S on N's site next to Ti on Al's site in wurtzite AlN [P63mc] (charge 0, spin 1, about C3v symmetry, nucleus: S with 3 Al at 2.20 Å and 1 Ti at 2.35 Å, part of the defect, 2.35 Å from the atom with the most spin) was studied in HSE (remark: the isotropic part lacks core polarization), where its smallest-magnitude principal component of A(³³S) equals -9.46 MHz, its sulfur-33 hyperfine interaction principal value of second-largest magnitude equals -9.46 MHz and its ³³S HFC tensor principal component (largest in magnitude) equals -10.4 MHz.

a free-standing (110) film of 12 cation layers cut from anatase (I41/amd) TiO2 (with 3 H2O taken up on each face per 25 Å² cell) was studied in r2SCAN on r2SCAN+rVV10 geometries (remark: not checked against measurements; these methods wrongly put other TiO2 phases below rutile), where its relative energy (bulk P42/mnm rutile plus free H2O at 0 K taken as zero) equals -231.7 meV per cation and its bulk energy of the corresponding polymorph with respect to rutile (P42/mnm) equals -42.5 meV per cation.

Within HSE, a nitrogen-on-boron antisite complexed with a hydrogen interstitial (N_{B}–H_{i}) in h-boron nitride (at the measured lattice, charge -2, spin 1/2, about C1 symmetry, nucleus: N with 1 N at 1.35 Å and 2 B at 1.44 to 1.51 Å, 1.35 Å from the atom with the most spin) is found to have an atomic p spin population ρ_p (PAW sphere) of 0.248 electrons.

Within PBE0-D3(BJ)//ωB97X-D3(BJ), the reactant complex (RC) for the ligand-exchange reaction SnH3(CH3) + BH3 → SnH4 + BH2CH3 in the gas phase (in the singlet electronic state) (remark: not checked against measurements) is found to have a ΔH(298 K) relative to separated reactants of -78.9 kJ/mol.

Within GGA-PBEsol, substitutional Ge on the Pd site at the 1/2⟨110⟩ edge dislocation in palladium [No. 225] (1/2⟨110⟩(111) slip system, dislocation line along ⟨112⟩, one defect every 9.5 Å along the dislocation) (remark: the same calculation in r2SCAN missed its lab check in other metals) is found to have a defect–dislocation interaction energy, with attraction counted as positive of 0.33 eV.

Within harmonic transition-state theory on rev-vdW-DF2, the reaction Si3H8* → SiH3SiH2* + SiH3* on Si-terminated CoSi2(111) precovered with 0.7 iPr-dad per nm² (1.49 nm² cell, iPr-dad: 1,4-diisopropyl-1,4-diazabutadiene) (remark: this method missed its lab check on clean surfaces' barriers) is found to have a log10(k_1/s⁻¹), forward step, T = 200 °C of 3.4, a log10(k_1/s⁻¹), forward step, T = 300 °C of 4.8, a log10(k_1/s⁻¹), forward step, T = 400 °C of 5.9, a common logarithm of the rate constant of the back reaction in s⁻¹ per site, at 300 °C and unit coverages of -7.7 and a base-10 logarithm of the reaction probability per incident gas molecule at 300 °C, if not blocked by the layer of -6.1.

Within PBEsol ΔSCF on r2SCAN+rVV10 geometries, a Si atom (in SiH; bonded to H, and to 4 Mo of the surface) of reacted SiH3 (split into SiH (on Mo) and 2 × H (on Mo)) on clean Mo(110) surface (coverage 0.89 × 10¹⁴ cm⁻²) (remark: its lab check passed, but had no case like this; other products may be lower) is found to have a Si 2p3/2 BE (vs. E_F, one-point calibration to experiment) of 98.78 eV.

Within GGA-PBEsol, Nb on Hf's site in a stack of amorphous HfO2 between TiN(001) electrodes (2.1 Å from the electrode's outer plane at interface 1, at a site bonded to 1 N + 5 O, 8.6×10¹³ per cm²) (remark: one site in one model) is found to have a Bader electron transfer from the defect to the electrode of -0.25 and a Bader effective charge of the Nb atom (negative = electrons gained) of 2.08 e.

Cobalt as a solute on the (111) face of copper [No. 225] (unreconstructed stepped (332) surface, 11.7 Å wide terraces, close-packed B steps with triangular microfacets, decorated with one Co adatom every 7.6 Å along the edge) was studied in RPBE on rescaled PBEsol geometries, where its atomic magnetic moment of cobalt equals 1.9 Bohr magnetons.

the reaction 1/2 [CoCl2]2(g) + 1/2 Si2H6(g) → Co(s) + SiCl2(g) + 3/2 H2(g) was studied in optB88-vdW//rev-vdW-DF2 (remark: this method missed its lab check, putting depositions too far uphill), where its electronic reaction energy ΔE_r equals -0.85 eV, its Gibbs reaction energy at 200 °C, all gases at 1 bar each equals -1.70 eV, its Gibbs reaction energy at 300 °C, all gases at 1 bar each equals -1.85 eV and its Gibbs reaction energy at 400 °C, all gases at 1 bar each equals -2.01 eV.

Within r2SCAN-D4//ωB97X-D3(BJ), the gas-phase oxidative addition MoI4 + HI → MoHI5 (remark: the same calculation in ωB97M-V missed its lab check on transition metals' reaction enthalpies) is found to have an enthalpy of reaction at 298 K of 79.2 kJ/mol.

Within HSE, substitutional carbon on the oxygen site complexed with substitutional silicon on the zirconium site (CO–SiZr) in monoclinic zirconia (ground-state configuration in each charge state) (remark: the supercell may bias an open shell's anisotropy; not checked against measurements) is found to have a min eig(P_ij), elastic dipole tensor, q = +3, E_F − E_VBM = 0 (positive for expansion) of -2.7 eV, a second-largest principal value of the elastic dipole tensor P_ij at q = +3 with the Fermi level at the valence band edge (positive sign for expansion) of 0.4 eV and a largest principal value of the elastic dipole tensor in charge state +3 with the Fermi level at the VBM (positive for lattice expansion) of 7.8 eV.